Relaxed structures from a DFT study of interstitial O near the interface of Al2O3 on 4H-SiC(0001)

They can include metastable forms and reference structures, such as a clean host or a free molecule. Learned potentials proposed many of the starting structures, and made any amorphous part.

A periodic cell (Al50C75H4O82Si75), relaxed in r2SCAN:
286
Lattice="11.0974 0 0 -0.4268 11.0892 0 0.2194 0.2714 24.2736" pbc="T T T"
C 8.209 0.797 0.098
C 5.646 9.632 0.127
C 10.342 3.065 0.219
C 7.323 3.735 0.211
C 4.288 4.432 0.175
C 6.495 6.646 0.22
C 0.447 8.186 0.211
C 8.708 8.903 0.242
C 0.078 0.077 0.287
C 5.187 1.508 0.306
C 3.432 7.506 0.294
C 2.603 10.46 0.272
C 2.226 2.324 0.377
C 1.3 5.223 0.38
C 9.467 5.963 0.433
Si 6.523 0.276 0.777
Si 8.623 2.515 0.786
Si 5.614 3.263 0.839
Si 4.746 6.184 0.765
Si 6.934 8.391 0.765
Si 3.986 9.213 0.818
Si 9.017 10.676 0.843
Si 0.474 1.825 0.888
Si 7.735 5.436 0.905
Si 1.698 7.001 0.886
Si 0.88 9.871 0.883
Si 3.503 1.057 0.975
Si 2.646 4.045 1.006
Si 9.926 7.68 0.994
Si 10.711 4.72 1.055
C 4.303 9.328 2.627
C 6.56 0.363 2.693
C 8.623 2.526 2.721
C 5.603 3.267 2.747
C 4.733 6.246 2.702
C 7.026 8.424 2.683
C 9.021 10.674 2.744
C 3.482 1.036 2.82
C 0.51 1.78 2.785
C 7.731 5.456 2.792
C 1.667 6.893 2.788
C 0.847 9.904 2.779
C 2.622 4.025 2.854
C 10.7 4.693 2.885
C 9.898 7.678 2.852
Si 5.345 7.938 3.318
Si 1.762 0.519 3.436
Si 9.878 1.298 3.397
Si 6.928 2.055 3.36
Si 3.909 2.781 3.436
Si 8.989 4.213 3.438
Si 6.009 4.994 3.388
Si 3.036 5.771 3.436
Si 8.195 7.179 3.41
Si 10.24 9.437 3.425
Si 7.335 10.168 3.367
Si 4.473 11.008 3.373
Si 0.913 3.489 3.469
Si 0.013 6.399 3.477
O 3.331 8.912 3.547
Si 1.789 8.547 3.591
C 5.179 7.938 5.239
C 1.738 0.52 5.324
C 9.854 1.286 5.3
C 6.867 2.016 5.273
C 3.884 2.761 5.318
C 0.896 3.488 5.345
C 8.981 4.22 5.325
C 5.999 4.982 5.287
C 3.015 5.739 5.329
C 8.138 7.192 5.302
C 10.242 9.426 5.317
C 7.287 10.152 5.272
C 4.313 10.892 5.261
C 0.008 6.423 5.355
C 1.997 8.617 5.45
Si 3.822 9.142 5.832
Si 6.434 0.286 5.912
Si 3.455 1.023 5.92
Si 0.464 1.762 5.949
Si 8.559 2.502 5.938
Si 5.596 3.255 5.921
Si 2.605 3.997 5.948
Si 7.706 5.469 5.93
Si 4.735 6.228 5.919
Si 9.835 7.687 5.945
Si 6.858 8.431 5.921
Si 8.976 10.656 5.931
Si 10.687 4.704 5.965
Si 1.694 6.904 6.022
Si 0.826 9.907 6.007
C 6.423 0.285 7.798
C 3.448 1.027 7.806
C 0.46 1.764 7.834
C 8.552 2.504 7.827
C 5.594 3.259 7.81
C 2.599 3.987 7.834
C 10.695 4.715 7.846
C 7.715 5.476 7.813
C 4.731 6.218 7.813
C 9.842 7.695 7.822
C 6.852 8.427 7.81
C 3.856 9.158 7.779
C 8.981 10.652 7.818
C 1.725 6.912 7.883
C 0.864 9.905 7.87
Si 5.157 1.528 8.428
Si 4.311 4.488 8.445
Si 5.561 9.647 8.445
Si 8.114 0.777 8.451
Si 2.177 2.259 8.454
Si 10.262 2.986 8.456
Si 7.293 3.767 8.464
Si 1.307 5.195 8.493
Si 9.418 5.973 8.46
Si 6.439 6.701 8.461
Si 3.443 7.441 8.455
Si 0.447 8.163 8.483
Si 8.553 8.924 8.453
Si 2.591 10.396 8.452
Si 10.691 11.131 8.471
C 8.096 0.773 10.347
C 5.158 1.542 10.301
C 10.251 2.976 10.338
C 4.31 4.479 10.343
C 9.437 5.991 10.331
C 8.552 8.93 10.332
C 10.701 11.114 10.349
C 2.182 2.266 10.367
C 7.303 3.789 10.381
C 1.309 5.185 10.39
C 6.446 6.695 10.35
C 3.436 7.433 10.358
C 0.461 8.152 10.372
C 5.56 9.643 10.36
C 2.592 10.411 10.362
Si 0.458 1.756 10.925
Si 8.532 2.494 10.912
Si 5.603 3.257 10.932
Si 8.972 10.649 10.93
Si 6.382 0.281 10.982
Si 3.473 1.052 10.966
Si 2.609 3.988 10.962
Si 10.67 4.717 10.962
Si 7.765 5.534 11.048
Si 4.744 6.211 10.955
Si 1.734 6.906 10.98
Si 9.835 7.713 10.979
Si 6.85 8.416 11.005
Si 3.857 9.152 10.964
Si 0.888 9.876 10.966
H 0.499 1.72 12.4
H 4.709 6.183 12.447
O 10.566 4.671 12.546
O 6.163 0.326 12.613
O 3.62 1.141 12.645
O 8.415 2.442 12.574
O 5.592 3.186 12.605
O 2.763 4.004 12.643
O 1.825 6.861 12.645
O 9.728 7.894 12.633
O 6.888 8.286 12.606
O 3.734 9.24 12.62
O 0.877 9.685 12.613
O 9.05 10.732 12.565
O 7.982 5.701 12.68
Al 4.239 10.815 13.48
Al 3.993 2.892 13.575
Al 8.095 7.434 13.567
Al 9.339 4.117 13.674
Al 2.005 8.486 13.681
Al 10.16 9.437 13.704
Al 9.556 1.052 13.761
Al 6.893 2.371 13.765
Al 2.552 5.432 13.93
O 10.313 2.63 14.143
O 10.484 11.132 14.413
O 7.952 1.034 14.613
O 5.135 1.95 14.645
O 7.727 3.777 14.605
O 8.685 8.921 14.627
O 2.712 10.154 14.605
O 3.93 4.399 14.734
O 2.881 7.095 14.733
O 0.463 8.749 14.78
O 2.04 1.71 14.864
Al 1.101 11.081 14.863
Al 0.702 2.825 15.048
O 1.26 4.571 14.959
O 9.754 5.241 15.061
O 5.154 10.454 15.135
O 7.61 6.829 15.247
Al 7.931 5.147 15.741
Al 6.682 11.178 15.781
Al 0.134 5.51 15.978
Al 3.827 9.621 16.069
Al 8.145 8.39 16.229
Al 4.741 1.389 16.257
Al 4.442 4.408 16.418
Al 2.847 7.172 16.49
O 10.966 2.407 16.63
O 0.983 6.898 16.64
Al 0.378 8.624 16.605
O 0.597 10.692 16.608
O 6.233 4.395 16.761
O 4.538 8.01 16.827
O 6.4 1.384 16.899
O 2.318 8.892 16.852
O 7.366 10.018 16.904
O 3.478 11.128 17.029
O 4.054 2.789 17.139
O 9.707 8.463 17.154
O 8.881 5.074 17.327
O 3.258 5.546 17.269
Al 0.239 0.956 17.55
O 0.342 4.719 17.636
Al 6.853 2.954 17.688
Al 10.037 3.583 17.746
O 7.296 7.45 17.722
Al 1.924 10.454 17.855
O 8.533 2.629 18.075
Al 5.633 7.785 18.206
O 1.848 1.115 18.372
Al 1.876 5.188 18.407
Al 8.655 6.49 18.366
O 9.661 11.235 18.528
Al 3.28 2.132 18.582
O 0.59 9.079 18.611
Al 7.127 10.318 18.686
O 5.548 9.488 18.892
Al 9.909 9.09 18.976
O 10.633 2.634 19.228
O 2.38 3.575 19.2
Al 9.158 1.472 19.39
O 6.171 3.466 19.355
O 9.837 7.249 19.428
O 2.696 10.013 19.356
O 4.605 1.199 19.475
O 5.367 6.463 19.514
O 7.376 0.82 19.552
O 8.193 9.298 19.603
O 1.7 6.45 19.682
Al 4.311 10.481 19.667
O 8.145 5.52 19.773
Al 1.787 8.428 19.83
Al 6.485 5.12 19.942
Al 1.014 2.85 20.105
Al 5.932 2.053 20.451
O 3.39 8.139 20.605
Al 9.445 6.291 20.927
O 10.221 9.723 20.915
O 1.531 1.38 21.03
Al 4.434 6.895 21.053
O 9.642 1.179 21.188
O 0.69 4.189 21.187
Al 1.52 5.818 21.429
Al 8.55 9.19 21.395
O 4.53 10.336 21.432
Al 11.175 0.27 21.48
O 1.374 9.093 21.52
O 4.436 2.565 21.603
O 3.433 5.476 21.599
O 11.036 6.845 21.74
O 8.294 7.406 21.717
O 7.221 2.346 21.786
O 6.456 5.15 21.782
O 5.731 7.884 21.857
O 7.31 10.374 21.937
O 9.264 4.695 22.02
Al 3.037 9.338 22.038
Al 2.991 1.454 22.118
Al 8.291 0.956 22.364
Al 5.798 9.615 22.448
Al 7.67 3.961 22.518
Al 0.024 8.51 22.541
Al 3.952 4.071 22.617
Al 6.893 6.789 22.567
Al 10.861 4.202 22.736
O 2.75 10.97 23.018
O 0.404 0.371 23.136
O 3.491 8.038 23.135
O 9.412 9.155 23.103
O 2.613 2.827 23.175
O 1.243 5.259 23.223
H 5.369 1.776 23.486
H 9.737 6.283 23.619

A periodic cell (Al50C75H4O82Si75, charge -2), relaxed in r2SCAN:
286
Lattice="11.0974 0 0 -0.4268 11.0892 0 0.2194 0.2714 24.2736" pbc="T T T"
C 8.23 0.782 0.118
C 10.369 3.084 0.222
C 7.336 3.712 0.239
C 4.304 4.423 0.167
C 6.515 6.639 0.198
C 0.484 8.186 0.174
C 5.672 9.603 0.184
C 0.072 0.098 0.302
C 5.205 1.478 0.291
C 2.254 2.297 0.346
C 3.487 7.497 0.319
C 8.729 8.894 0.268
C 2.666 10.32 0.274
C 1.327 5.228 0.404
C 9.488 5.959 0.442
Si 6.546 0.257 0.773
Si 8.651 2.501 0.785
Si 5.619 3.232 0.828
Si 4.773 6.172 0.759
Si 6.957 8.38 0.779
Si 0.945 9.884 0.835
Si 3.502 0.943 0.872
Si 0.496 1.83 0.88
Si 7.752 5.425 0.892
Si 1.742 7.004 0.876
Si 4.004 9.202 0.895
Si 9.037 10.67 0.878
Si 2.668 4.018 0.992
Si 9.961 7.68 0.98
Si 10.735 4.72 1.064
C 6.577 0.36 2.702
C 8.646 2.519 2.732
C 5.614 3.248 2.747
C 4.759 6.222 2.711
C 7.048 8.404 2.704
C 4.355 9.296 2.701
C 3.494 1.01 2.776
C 0.525 1.778 2.791
C 7.746 5.445 2.793
C 1.703 6.904 2.792
C 0.825 9.901 2.769
C 9.016 10.662 2.778
C 2.637 4.011 2.85
C 10.722 4.694 2.898
C 9.924 7.669 2.853
Si 5.379 7.905 3.339
Si 1.779 0.505 3.414
Si 9.894 1.288 3.4
Si 6.945 2.046 3.356
Si 3.917 2.748 3.41
Si 9.008 4.208 3.436
Si 6.024 4.972 3.385
Si 3.057 5.758 3.429
Si 8.22 7.164 3.408
Si 10.244 9.432 3.427
Si 7.336 10.157 3.377
Si 4.489 11.005 3.369
Si 0.93 3.48 3.467
Si 0.041 6.401 3.477
Si 1.796 8.564 3.579
O 3.323 9.005 3.611
C 1.747 0.509 5.321
C 9.863 1.278 5.311
C 6.879 2.01 5.279
C 3.891 2.748 5.311
C 8.991 4.213 5.332
C 6.009 4.97 5.293
C 3.024 5.729 5.332
C 8.15 7.18 5.311
C 5.185 7.918 5.255
C 10.244 9.416 5.329
C 7.287 10.142 5.288
C 4.325 10.895 5.27
C 0.905 3.48 5.351
C 0.018 6.415 5.362
C 1.99 8.608 5.458
Si 3.82 9.137 5.804
Si 6.44 0.281 5.916
Si 3.462 1.014 5.916
Si 0.474 1.751 5.946
Si 8.568 2.495 5.939
Si 5.602 3.243 5.917
Si 2.615 3.985 5.943
Si 7.715 5.459 5.933
Si 4.742 6.213 5.924
Si 9.844 7.679 5.95
Si 6.864 8.419 5.926
Si 8.979 10.646 5.934
Si 10.697 4.697 5.965
Si 1.701 6.896 6.021
Si 0.827 9.9 6.006
C 6.428 0.279 7.806
C 3.451 1.021 7.809
C 0.465 1.756 7.839
C 8.555 2.498 7.835
C 5.596 3.251 7.814
C 2.603 3.979 7.837
C 7.719 5.467 7.823
C 4.735 6.207 7.822
C 9.846 7.686 7.831
C 6.857 8.418 7.819
C 3.859 9.151 7.776
C 8.985 10.645 7.827
C 10.699 4.708 7.853
C 1.73 6.905 7.889
C 0.866 9.899 7.876
Si 5.159 1.521 8.43
Si 5.562 9.64 8.445
Si 2.595 10.387 8.449
Si 8.118 0.77 8.456
Si 2.18 2.251 8.456
Si 10.265 2.979 8.46
Si 7.294 3.758 8.472
Si 4.314 4.478 8.45
Si 1.311 5.187 8.496
Si 9.421 5.966 8.468
Si 6.442 6.693 8.467
Si 3.447 7.436 8.456
Si 0.45 8.156 8.488
Si 8.557 8.917 8.461
Si 10.694 11.124 8.478
C 5.157 1.537 10.303
C 10.25 2.97 10.344
C 9.435 5.987 10.342
C 8.553 8.925 10.342
C 8.098 0.766 10.352
C 2.182 2.26 10.369
C 7.299 3.782 10.396
C 4.309 4.473 10.35
C 1.307 5.179 10.398
C 6.446 6.691 10.358
C 3.438 7.429 10.363
C 0.459 8.146 10.381
C 5.563 9.64 10.365
C 2.593 10.403 10.36
C 10.702 11.107 10.36
Si 0.459 1.751 10.931
Si 8.531 2.486 10.921
Si 5.596 3.248 10.949
Si 8.972 10.643 10.945
Si 6.383 0.281 10.984
Si 3.472 1.042 10.964
Si 2.607 3.982 10.968
Si 10.665 4.71 10.971
Si 4.742 6.205 10.959
Si 1.735 6.902 10.986
Si 9.833 7.71 10.997
Si 6.849 8.412 11.013
Si 3.86 9.151 10.969
Si 0.892 9.87 10.974
Si 7.762 5.531 11.061
H 0.497 1.724 12.406
H 4.707 6.176 12.451
O 6.169 0.344 12.616
O 3.61 1.125 12.637
O 8.411 2.42 12.58
O 5.567 3.166 12.62
O 2.752 3.999 12.646
O 10.544 4.66 12.553
O 1.825 6.858 12.649
O 6.883 8.287 12.614
O 3.749 9.242 12.621
O 0.892 9.682 12.618
O 9.04 10.726 12.579
O 7.97 5.709 12.692
O 9.718 7.894 12.65
Al 4.252 10.817 13.503
Al 3.942 2.857 13.601
Al 8.073 7.441 13.606
Al 9.321 4.123 13.698
Al 2.012 8.492 13.693
Al 10.148 9.421 13.745
Al 9.546 1.05 13.779
Al 6.874 2.342 13.766
Al 2.558 5.44 13.94
O 10.3 2.632 14.163
O 10.495 11.131 14.409
O 7.94 1.026 14.626
O 7.701 3.772 14.586
O 2.717 10.166 14.595
O 5.085 1.903 14.652
O 3.905 4.377 14.747
O 2.906 7.107 14.722
O 8.67 8.904 14.663
O 2.046 1.752 14.816
O 0.462 8.717 14.78
Al 1.124 11.108 14.849
O 1.239 4.605 14.937
Al 0.699 2.86 15.053
O 9.721 5.253 15.073
O 5.186 10.411 15.112
O 7.553 6.833 15.273
Al 7.838 5.139 15.748
Al 6.671 11.176 15.815
Al 0.115 5.555 15.956
Al 3.864 9.626 16.078
Al 4.703 1.417 16.298
Al 8.094 8.395 16.296
Al 4.418 4.412 16.439
Al 2.906 7.207 16.486
O 11.019 2.457 16.643
O 1.032 6.898 16.639
Al 0.409 8.628 16.617
O 0.631 10.695 16.579
O 6.207 4.364 16.714
O 4.57 8.053 16.818
O 2.338 8.908 16.84
O 6.36 1.376 16.889
O 7.39 10.049 16.941
O 3.482 11.123 17.009
O 9.717 8.461 17.137
O 4.031 2.804 17.191
O 3.264 5.577 17.244
O 8.761 5.084 17.321
Al 0.275 0.967 17.497
O 0.259 4.785 17.596
Al 6.851 2.931 17.657
Al 9.955 3.631 17.703
O 7.212 7.525 17.819
O 8.524 2.569 17.912
Al 1.95 10.479 17.862
O 1.866 1.127 18.327
Al 1.814 5.294 18.334
Al 8.511 6.454 18.411
Al 5.424 7.834 18.403
O 10.124 0.27 18.474
O 0.624 9.018 18.577
Al 3.227 2.189 18.658
Al 7.189 10.34 18.743
Al 9.972 8.928 18.947
O 5.601 9.603 18.997
O 2.285 3.678 19.111
O 10.432 2.892 19.284
O 6.209 3.393 19.324
Al 9.196 1.508 19.389
O 9.784 7.175 19.402
O 2.618 10.067 19.418
O 5.497 6.28 19.509
O 7.407 0.868 19.555
O 4.561 1.167 19.552
O 1.65 6.495 19.639
O 3.778 7.952 19.621
Al 1.992 8.366 19.717
O 8.378 9.412 19.655
O 8.18 5.402 19.806
Al 4.242 10.413 19.828
Al 0.841 3.185 20.046
Al 6.532 4.99 20.008
Al 5.982 2 20.43
O 1.327 1.803 20.928
Al 9.399 6.241 20.942
Al 4.423 6.912 20.852
O 9.699 1.036 21.123
O 10.49 9.636 21.095
O 0.638 4.465 21.168
Al 0.362 0.315 21.532
O 4.395 2.689 21.514
Al 1.486 6.09 21.453
O 1.766 8.387 21.545
Al 8.636 9.221 21.457
O 3.41 5.616 21.593
O 4.371 10.269 21.611
O 8.246 7.413 21.664
O 7.25 2.292 21.8
O 6.477 5.076 21.826
O 10.889 6.827 21.787
O 5.678 7.834 21.766
Al 2.851 1.613 21.852
O 7.272 10.312 21.962
O 1.839 11.038 21.97
O 9.24 4.67 22.071
Al 8.393 0.885 22.354
Al 0.077 8.475 22.448
Al 6.855 6.77 22.518
Al 5.718 9.524 22.503
Al 7.681 3.9 22.559
Al 3.924 4.152 22.578
Al 2.818 9.693 22.593
Al 10.883 4.297 22.741
O 2.62 2.836 23.148
O 9.412 9.099 23.143
O 11.086 0.549 23.194
O 1.271 5.336 23.243
O 3.659 8.191 23.192
H 5.402 1.751 23.468
H 9.755 6.293 23.629

A periodic cell (Al50C75H4O82Si75, charge +2), relaxed in r2SCAN:
286
Lattice="11.0974 0 0 -0.4268 11.0892 0 0.2194 0.2714 24.2736" pbc="T T T"
C 8.18 0.785 0.111
C 5.591 9.617 0.146
C 10.327 3.066 0.219
C 7.314 3.732 0.205
C 4.283 4.421 0.166
C 6.49 6.641 0.192
C 0.453 8.19 0.196
C 8.71 8.907 0.194
C 0.072 0.083 0.269
C 5.176 1.507 0.313
C 3.432 7.499 0.266
C 2.591 10.471 0.265
C 2.218 2.323 0.371
C 1.293 5.22 0.374
C 9.461 5.965 0.42
Si 4.743 6.169 0.709
Si 6.941 8.399 0.682
Si 6.487 0.254 0.777
Si 8.606 2.508 0.777
Si 5.611 3.259 0.831
Si 9.013 10.675 0.819
Si 0.462 1.829 0.871
Si 7.729 5.434 0.878
Si 1.708 6.999 0.857
Si 3.927 9.197 0.858
Si 0.879 9.881 0.862
Si 3.494 1.061 0.976
Si 2.639 4.04 0.991
Si 10.704 4.723 1.042
Si 9.928 7.686 0.956
C 7.007 8.456 2.579
C 6.468 0.285 2.718
C 8.595 2.511 2.721
C 4.74 6.212 2.685
C 9.051 10.67 2.727
C 3.479 1.038 2.831
C 0.498 1.794 2.773
C 5.599 3.264 2.754
C 2.621 4.011 2.846
C 7.728 5.463 2.782
C 1.758 6.951 2.783
C 9.908 7.698 2.818
C 3.904 9.185 2.765
C 0.931 9.913 2.764
C 10.713 4.728 2.88
Si 5.301 7.957 3.09
Si 7.349 10.172 3.317
Si 1.755 0.547 3.411
Si 9.875 1.302 3.378
Si 6.889 2.02 3.356
Si 3.91 2.772 3.43
Si 8.989 4.222 3.424
Si 6.014 4.993 3.373
Si 3.043 5.742 3.408
Si 0.063 6.46 3.449
Si 8.196 7.194 3.35
Si 2.186 8.672 3.405
Si 10.309 9.433 3.396
Si 4.349 10.887 3.404
Si 0.905 3.498 3.453
C 5.636 8.059 4.918
C 7.336 10.205 5.241
C 1.739 0.543 5.309
C 9.856 1.305 5.287
C 6.854 2.022 5.274
C 3.884 2.747 5.322
C 0.873 3.485 5.334
C 8.972 4.235 5.315
C 5.975 5.039 5.296
C 2.97 5.673 5.32
C 0.039 6.446 5.331
C 8.208 7.184 5.264
C 2.098 8.677 5.316
C 10.271 9.435 5.294
C 4.314 10.83 5.313
O 4.534 7.76 5.633
Si 6.445 0.291 5.926
Si 3.438 1.029 5.948
Si 0.457 1.77 5.95
Si 8.557 2.514 5.935
Si 5.585 3.246 5.94
Si 7.714 5.484 5.936
Si 9.893 7.702 5.934
Si 7.093 8.499 5.944
Si 0.845 9.927 5.947
Si 9.028 10.684 5.923
Si 2.562 3.944 5.96
Si 10.687 4.722 5.954
Si 1.712 6.933 5.971
Si 4.59 5.994 6.078
Si 3.643 9.272 6.075
C 6.425 0.285 7.801
C 3.439 1.031 7.826
C 0.455 1.765 7.829
C 8.547 2.511 7.819
C 5.586 3.258 7.821
C 2.587 3.98 7.841
C 10.691 4.724 7.832
C 7.71 5.481 7.808
C 1.729 6.935 7.845
C 9.842 7.7 7.805
C 6.84 8.425 7.788
C 0.877 9.9 7.83
C 8.983 10.654 7.803
C 4.703 6.186 7.883
C 3.833 9.174 7.886
Si 5.154 1.527 8.448
Si 8.119 0.785 8.456
Si 2.16 2.26 8.478
Si 10.257 2.992 8.456
Si 7.29 3.767 8.476
Si 4.291 4.447 8.508
Si 1.298 5.205 8.486
Si 9.418 5.978 8.459
Si 6.44 6.691 8.471
Si 3.413 7.43 8.515
Si 0.445 8.171 8.477
Si 8.565 8.93 8.46
Si 5.572 9.663 8.472
Si 2.556 10.426 8.517
Si 10.694 11.128 8.462
C 8.095 0.776 10.342
C 5.152 1.54 10.311
C 10.246 2.978 10.331
C 9.43 5.995 10.322
C 6.437 6.7 10.345
C 8.546 8.932 10.324
C 10.7 11.108 10.336
C 2.172 2.268 10.378
C 7.294 3.792 10.383
C 4.299 4.47 10.379
C 1.303 5.194 10.382
C 3.426 7.43 10.387
C 0.456 8.154 10.36
C 5.56 9.643 10.362
C 2.578 10.417 10.394
Si 0.447 1.754 10.928
Si 8.528 2.499 10.921
Si 8.97 10.653 10.934
Si 6.383 0.283 10.993
Si 3.465 1.058 10.991
Si 5.599 3.251 10.964
Si 2.591 3.989 10.989
Si 10.661 4.72 10.96
Si 4.742 6.208 10.98
Si 1.718 6.907 11.001
Si 9.83 7.713 10.981
Si 6.848 8.418 11.012
Si 3.855 9.156 10.988
Si 0.875 9.871 10.984
Si 7.76 5.538 11.052
H 0.48 1.709 12.4
O 10.552 4.674 12.539
H 4.728 6.188 12.468
O 6.162 0.319 12.614
O 8.409 2.445 12.573
O 5.58 3.178 12.624
O 9.723 7.895 12.625
O 6.884 8.293 12.605
O 3.751 9.244 12.629
O 0.863 9.664 12.618
O 9.051 10.737 12.56
O 3.614 1.139 12.656
O 2.739 4.003 12.659
O 7.966 5.718 12.672
O 1.803 6.861 12.655
Al 4.245 10.813 13.503
Al 3.959 2.871 13.615
Al 8.09 7.44 13.576
Al 9.349 4.112 13.693
Al 1.981 8.472 13.715
Al 10.171 9.428 13.721
Al 9.563 1.046 13.774
Al 6.892 2.375 13.784
Al 2.543 5.424 13.96
O 10.323 2.626 14.138
O 10.508 11.131 14.399
O 7.954 1.033 14.611
O 7.732 3.78 14.605
O 8.683 8.925 14.622
O 2.703 10.156 14.604
O 5.132 1.93 14.651
O 3.923 4.39 14.743
O 2.873 7.09 14.738
O 2.064 1.747 14.843
O 0.448 8.713 14.79
Al 1.12 11.118 14.876
O 1.249 4.578 14.97
Al 0.703 2.836 15.058
O 9.752 5.247 15.062
O 5.159 10.439 15.135
O 7.606 6.832 15.245
Al 7.924 5.151 15.748
Al 6.686 11.171 15.779
Al 0.123 5.516 15.995
Al 3.83 9.615 16.073
Al 8.144 8.389 16.229
Al 4.751 1.388 16.273
Al 4.448 4.411 16.426
Al 2.851 7.171 16.499
O 10.966 2.401 16.628
Al 0.38 8.614 16.616
O 0.604 10.709 16.603
O 0.991 6.889 16.665
O 6.242 4.396 16.757
O 4.537 8.006 16.821
O 2.317 8.893 16.847
O 6.411 1.379 16.901
O 7.372 10.015 16.903
O 3.482 11.125 17.029
O 4.065 2.791 17.143
O 9.705 8.456 17.152
O 8.883 5.072 17.329
O 3.265 5.545 17.271
Al 0.24 0.96 17.564
O 0.338 4.711 17.643
Al 6.861 2.953 17.684
Al 10.036 3.577 17.75
O 7.3 7.449 17.719
Al 1.925 10.458 17.852
O 8.537 2.62 18.081
Al 5.637 7.781 18.195
O 1.853 1.12 18.376
Al 1.874 5.189 18.399
Al 8.664 6.497 18.362
O 9.664 11.221 18.535
Al 3.284 2.139 18.583
O 0.587 9.083 18.599
Al 7.121 10.316 18.68
O 5.545 9.484 18.883
Al 9.906 9.103 18.968
O 10.64 2.612 19.226
O 2.386 3.58 19.201
O 6.18 3.458 19.349
Al 9.159 1.462 19.393
O 9.839 7.26 19.43
O 2.696 10.008 19.35
O 4.606 1.199 19.47
O 5.368 6.452 19.497
O 7.372 0.814 19.565
O 8.186 9.302 19.604
Al 4.31 10.484 19.647
O 1.697 6.448 19.677
O 8.149 5.528 19.774
Al 1.785 8.424 19.813
Al 6.491 5.114 19.921
Al 1.023 2.842 20.095
Al 5.943 2.04 20.435
O 3.382 8.128 20.599
Al 9.448 6.296 20.919
O 10.225 9.717 20.907
O 1.538 1.373 21.026
Al 4.433 6.883 21.02
O 9.636 1.164 21.199
O 0.691 4.179 21.184
Al 1.52 5.811 21.413
Al 8.545 9.193 21.381
O 4.521 10.336 21.417
Al 11.18 0.265 21.468
O 1.378 9.108 21.508
O 4.44 2.556 21.601
O 3.432 5.474 21.599
O -0.055 6.84 21.739
O 8.307 7.411 21.729
O 7.216 2.337 21.791
O 6.452 5.14 21.769
O 5.726 7.873 21.838
O 9.26 4.693 22.021
Al 3.041 9.335 22.01
O 7.294 10.353 21.968
Al 2.999 1.443 22.106
Al 8.273 0.943 22.359
Al 5.766 9.599 22.442
Al 7.667 3.955 22.501
Al 6.892 6.779 22.531
Al 0.027 8.515 22.505
Al 3.953 4.06 22.592
Al 10.855 4.194 22.721
O 2.78 10.964 23.032
O 0.438 0.391 23.127
O 3.515 8.059 23.125
O 9.436 9.186 23.078
O 2.622 2.812 23.177
O 1.24 5.247 23.223
H 5.361 1.779 23.492
H 9.73 6.275 23.605
